- IrLi2Cl6 in R-3: optPBE-vdW density of states N(E) averaged over approximately EF ± 0.4 eV 0.620 states/eV per atom, spin polarization near the Fermi level -29.48 %, largest local magnetic moment (spin contribution) 0.567 μB
- GaIn2La3(10-10) surface in P-3m1, 9.4 Å slab: r²SCAN workfunction 3.0 eV
- Sr5As3 in P6_3/mcm: v2-sregTM density of states N(E) averaged over approximately EF ± 0.4 eV 0.264 states/eV per atom
- Al7Ag3Y3Ge in P1, distant dopant pair: N12 (remark: doubtful: it includes the strain energy of another functional's geometry) energy of the pair relative to the two isolated defects 0.019 eV
- GaSiO3(11-20) surface in P-31m, 9.4 Å slab: HSE06 EA 3.4 eV
- ScYGe2 in Pmc2_1: r²SCAN cell parameter a 3.849 Å, cell length b 5.618 Å, lattice parameter c 7.753 Å, crystallographic density Dx 5.529 g/cm^3, mean distance to the closest neighbouring atom 2.739 Å, smallest interatomic separation 2.609 Å
- τ-MnAl in P4/mmm, Cr substituting for Al, 1 in 16: r²SCAN (remark: doubtful) density of states N(E) averaged over approximately EF ± 0.4 eV 0.545 states/eV per atom, spin polarization near the Fermi level -40.36 %, net magnetic moment of the simulation cell (spin only) 39.93 μB, largest local magnetic moment (spin contribution) 3.234 μB
- Pd2NiGe4 in R-3m: r²SCAN mean atomic volume 16 Å3/atom
- Co2NiGa3 in P4/mmm, Ir substituting for Co, 1 in 8: r²SCAN density of states N(E) averaged over approximately EF ± 0.4 eV 0.468 states/eV per atom
- CuRbO2(100) surface in Cmcm, 4.9 Å slab: vdW-DF3-opt2 (remark: doubtful: it includes the strain energy of another functional's geometry) surface formation energy 0.3 J/m2
- AlN in P4_2/mnm, In_Al, 1/32 substitution: BEEF-vdW substitutional energy 3.7 eV
- TaHf3S2Te6 in P2/m: r2SCAN+D3(BJ) density of states N(E) averaged over approximately EF ± 0.4 eV 0.370 states/eV per atom, Voigt–Reuss–Hill shear modulus 21.15 GPa, VRH-averaged elastic modulus E 50.63 GPa, Poisson's ratio (Voigt–Reuss–Hill average) 0.197
- SnTi4Te8 in R-3m, neutral C_i, 26-site supercell, all Δμ = 0 relative to the elemental phases: LDA (remark: doubtful: it includes the strain energy of another functional's geometry) defect formation energy 1.4 eV
- PtLaMg in P31m, neutral V_Mg, 27-site supercell, all Δμ = 0 relative to the elemental phases: r²SCAN defect formation energy 1.2 eV
- In3Sc2YN6 in Pmm2, Zn_In (site 1 of 3), 1/6 substitution: HSE06 calculated largest gap near EF 2.308 eV, calculated occupied-unoccupied gap 0.000 eV
- GaAlPtSrSi in C2: HSE06 (remark: doubtful: it includes the strain energy of another functional's geometry) ΔH_mix relative to SrPtAl2Si (I4mm) and SrPtGa2Si (I4mm) 5.804 meV per atom
- Mo5VNb2 in I4/mmm, Ta_Nb, dopant: Ta, 25%: r²SCAN density of states N(E) averaged over approximately EF ± 0.4 eV 0.608 states/eV per atom
- Sr2BaO3 in Immm: MACE-MPA-0+D3(BJ) (machine-learned potential) Voigt–Reuss–Hill shear modulus 50.29 GPa, VRH-averaged elastic modulus E 125.8 GPa, Poisson's ratio (Voigt–Reuss–Hill average) 0.250, longitudinal wave velocity of the polycrystalline aggregate 5.288 km s⁻¹, transverse acoustic velocity vT in polycrystalline form 3.053 km s⁻¹, θD from elastic constants 381.6 K
- NiIrBa2O6 in Fm-3m, Co_Ni, 1/4 substitution: LDA+U (remark: doubtful: the moment doesn't fit the electron count, so bands are partly filled on this k-mesh) net magnetic moment of the simulation cell (spin only) 19.21 μB, largest local magnetic moment (spin contribution) 2.785 μB
- Ga2NiIr4Mg in P4/mmm, neutral V_Ga (site 2 of 2), 32 atoms per supercell: r²SCAN density of states N(E) averaged over approximately EF ± 0.4 eV 0.451 states/eV per atom, spin polarization near the Fermi level 6.20 %, net magnetic moment of the simulation cell (spin only) 7.682 μB, largest local magnetic moment (spin contribution) 1.113 μB
- Si2CGe in Pmc21, Pb substituting for Si (site 1 of 4), 1 in 16: r²SCAN (remark: doubtful: the cell, or its vacuum, may be too small for this result) substitutional energy 2.1 eV
- Ca2SrN2(11-20) surface in P-3m1, 9.8 Å slab: HSE06 calculated min. direct gap 1.343 eV
- MgPb3Se2Te2 in R3m, neutral Te-on-Pb antisite (site 2 of 3), 32-atom cell, from the pure elements: HSE06 (remark: doubtful: it includes the strain energy of another functional's geometry) defect formation energy 2.1 eV
- VS2 in P4_2/mnm: PBEsol+DMFT max. long-lived d moment (PM state) 0.456 μB, max. instantaneous d moment 1.854 μB, m*/m_band 1.410